Ca2 In2 S5, 2D sheet, bilayer, one layer rotated by 180°, S directly above S | evGW0@PBEsol | theoretical band gap Eg 2.39 eV